Crystal; Space group; Method; Total magnetic moment per atom [μB/atom]
epsilon-FeSi-type nickel monosilicide; -; r²SCAN; 0.00
RbScS2; P63/mmc; r2SCAN+rVV10; 0.00